H-terminated Ge(001)-(2×1), reaction GeH2(g) + H* → GeH3* (insertion in a surface bond) at a surface Ge atom, surface cell area 2.56 nm²
functional: r2SCAN+rVV10
remark: not checked against measurements; no saddle was found; the barrier from the intact adsorbed state is unknown
activation barrier relative to the start of the reaction pathway: 0.00 eV

Cl-covered pseudomorphic Si0.5Ge0.5(001)-2×1 with the in-plane lattice of Si, film strain −2.0%, reaction GeH4(g) + Cl* → H* + GeH3Cl(g) (exchange with a surface group; the two bonds swap partners) at a surface Si atom, surface cell area 2.36 nm²
functional: r2SCAN+rVV10
remark: not checked against measurements; one random arrangement of the alloy
energy barrier measured from the adsorbed state: 1.53 eV
transition state energy with respect to the isolated reactants: 1.41 eV
barrier for the back reaction of the adsorbed products: 1.21 eV
effective energy barrier including the desorption step (largest climb from any state to any later state): 1.53 eV

otherwise clean GaAs(001)-c(4×4)β, reaction C2H5* → H* + C2H4(g) (β-hydride elimination; the group's β H atom goes to a surface As atom that is bonded to its site) at the two atoms of one dimer (As-C2H5 and bare As), site: central dimer of a block, cell area: 1.28 nm²
functional: r2SCAN+rVV10
remark: not checked against measurements; a higher saddle may lie on the way; a lower path may exist; the saddle covers only part of the step
E_a: 1.89 eV

wurtzite CoO(0001) with 5.7 bridging OH per nm² (a model of cobalt's native oxide), reaction O-H* + HfCp(OMe)3 → O-Hf(C5H5)(OMe)2* + MeOH (HfCp(OMe)3 = (cyclopentadienyl)trimethoxohafnium), 1.40 nm² cell
functional: r2SCAN+rVV10
remark: this method missed its lab check on barriers; includes a rearrangement of the surface
reaction barrier from the adsorbed state: 0.36 eV

α-cristobalite SiO2(101) slab terminated by 4.9 single Si–OH groups per nm² of surface, etch step (*O)3SiH + HF(g) + H2O(g) → (*O)3SiF + H2(g) + H2O(g) (HF replacing H, with H2O as the proton's relay), 1.63 nm² supercell
functional: RPBE//r2SCAN+rVV10
remark: r2SCAN+rVV10 missed its lab check on barriers
activation energy E_a with respect to the adsorbed reactant state: 1.70 eV
barrier height relative to the separated reactants: 0.91 eV
transition-state energy relative to the adsorbed products: 2.46 eV

amorphous Al2O3 surface bearing 7.2 OH groups per nm², reaction O-H* + HBpin → O-B(pin)* + H2 (HBpin = pinacolborane), 1.11 nm² surface unit cell
functional: r2SCAN+rVV10
remark: this method missed its lab check on barriers; a higher saddle may lie on the way; includes a surface proton's move; one patch of a glass that a learned potential made; other bonds change too; the slab has a lower form
reaction barrier from the adsorbed state: 0.83 eV

fluorinated m-HfO2(-111) with 18.3 F/nm², ligand transfer F* + AlH(CH3)2 → H* + AlF(CH3)2, which hands H to a top Hf atom (originally bonded to 5 F and 3 O), surface unit cell of 1.31 nm²
functional: RPBE//r2SCAN+rVV10
remark: r2SCAN+rVV10 missed its lab check on barriers; a lower path may exist; other bonds change too; the starting site has a lower form; the surface is metastable, as it has a lower form
energy barrier from the adsorbed state: 1.13 eV
TS energy relative to separated reactants: 0.57 eV
E_TS − E_products(ads): 1.94 eV
overall activation barrier including product desorption (maximum energy increase from any state to a subsequent one): 1.13 eV

Si(100)-(2×1), with one H on each dimer atom, etch step (*Si)Si(OH)3 + H2O2(g) → *Si(OH) + Si(OH)4(g) (H2O2 breaking the last Si-Si back bond; once the site has reacted with 2 H2O), 1.18 nm² cell
functional: ωB97M-V//r2SCAN+rVV10
remark: r2SCAN+rVV10 missed its lab check on barriers; a lower path may exist
energy barrier from the adsorbed state: 1.17 eV
TS energy relative to separated reactants: 0.71 eV
E_TS − E_products(ads): 6.55 eV

amorphous TiO2 surface bearing 4.1 OH groups per nm², reaction O-H* + Ru(dmbd)(CO)3 → O-Ru(CO)3(dmbd·H)* (Ru(dmbd)(CO)3 = tricarbonyl(2,3-dimethylbutadiene)ruthenium), 1.46 nm² surface unit cell
functional: HSE06-D3(BJ)//r2SCAN+rVV10
remark: r2SCAN+rVV10 missed its lab check on barriers; a lower path may exist; one patch of a glass that a learned potential made
reaction barrier from the adsorbed state: 0.85 eV
TS energy relative to separated reactants: -0.35 eV

β-Si3N4(0001) with 6.0 OH and 6.0 NH per nm², carrying the product of O-H* + Ru(tmm)(CO)3 → O-Ru(CO)3(tmm·H)*, reaction Ru(CO)3(tmm·H)* + H2 → RuH(CO)3* + tmm·H2, 1.50 nm² surface unit cell
functional: r2SCAN+rVV10
remark: not checked against measurements; the slab has a lower form
reaction barrier from the adsorbed state: 1.22 eV
TS energy relative to separated reactants: 1.15 eV
final-state energy with products adsorbed, relative to reactants at infinite separation: -0.80 eV
reaction energy including product desorption, relative to the separated reactants: 0.59 eV
ΔE_des (gaseous product): 1.39 eV

Cu2O(100) with 5.6×10¹⁴ cm⁻² bridging OH (copper native oxide model), reaction Ru(tmm)(CO)3 → C7H5O3Ru* + H* (by C-H scission; Ru(tmm)(CO)3 = tricarbonyl(trimethylenemethane)ruthenium), 1.43 nm² surface unit cell
functional: HSE06-D3(BJ)//r2SCAN+rVV10
remark: r2SCAN+rVV10 missed its lab check on barriers; a lower path may exist
reaction barrier from the adsorbed state: 1.65 eV
TS energy relative to separated reactants: 0.84 eV

clean Cu(111), reaction CF3C2H4SH → C3H4F3S* + H* (by C-H scission), 0.88 nm² surface unit cell
functional: rev-vdW-DF2//r2SCAN+rVV10
remark: r2SCAN+rVV10 missed its lab check on barriers
reaction barrier from the adsorbed state: 1.49 eV
TS energy relative to separated reactants: 0.75 eV

GeO2 (amorphous), reaction Ge-O + H2 → Ge-H + H-O of one molecule with one Ge-O bond, bond with min. E_TS among those tested
functional: PBE0-D3(BJ) on r2SCAN+rVV10 geometries
remark: barely checked against measurements; a learned potential made the glass; probably about 0.2 eV too low, to judge by coupled cluster on molecules; reducing the cations instead may be far more favourable
energy barrier relative to the most stable pre-reaction complex at the bond: 1.49 eV

clean W(110), reaction Si2Cl6 → Si2Cl3* + Cl* + Cl* + Cl* (in which further bonds part too), 1.13 nm² surface unit cell
functional: rev-vdW-DF2//r2SCAN+rVV10
remark: r2SCAN+rVV10 missed its lab check on barriers; a lower, reacted state exists
reaction barrier from the adsorbed state: 0.10 eV

clean Mo(110), reaction C6H9* + H2O → hexyne + OH* at a full inhibitor layer of 3-hexyne (bound by hexyne → C6H9* + ½ H2; 3.3 per nm²), 1.54 nm² surface unit cell
functional: optB88-vdW//r2SCAN+rVV10
remark: r2SCAN+rVV10 missed its lab check on layers' densities and losses
reaction barrier from the adsorbed state: 0.44 eV
TS energy relative to separated reactants: 0.03 eV
final-state energy with products adsorbed, relative to reactants at infinite separation: -1.05 eV
reaction energy including product desorption, relative to the separated reactants: 0.85 eV
ΔE_des (gaseous product): 1.90 eV

bare Ru(0001), reaction MoCl5 → MoCl5* (between the inhibitors) at a full inhibitor layer of ethanol (bound by EtOH → C2H5O* + ½ H2; 5.7 per nm²), 1.57 nm² cell
functional: rev-vdW-DF2//r2SCAN+rVV10
remark: not checked against measurements; the adsorbed precursor is ionized, so this holds only at about one per cell; the inhibitors move aside, over an unknown barrier; the top may be a constrained point on the way into the layer
reaction barrier from the adsorbed state: 0.33 eV

amorphous SiBCN network in which 8% of the atoms are hydrogen (simulation cell Si28B24N54C8H10), reaction B-C + NH3 → B-NH2 + H-C of one molecule with one B-C bond, at one representative 1.55 Å B–C bond, attacked B coordinated by 2 N and 1 C, leaving C by 2 B and 2 Si at 99°, 111° and 118° to that bond
functional: r2SCAN+rVV10
remark: barely checked against measurements; the glass is a bond-switching model; other bonds change too; this glass's gap and easiest reactions may be those of defects; probably about 0.2 eV too low, to judge by coupled cluster on molecules; includes the molecule's move from another atom, where it may react more easily
energy barrier relative to the most stable pre-reaction complex at the bond: 2.89 eV

Cl-terminated Si(001)-(2×1), reaction C (second layer) + Si (top layer) → C (top layer) + Si (second layer) (direct exchange between the top two layers; the two bonded atoms swap places directly, with no adatom or vacancy to help), surface cell area 2.36 nm²
functional: RPBE//r2SCAN+rVV10
remark: not checked against measurements
E_a: 3.13 eV
reverse barrier height with respect to an intermediate: 1.86 eV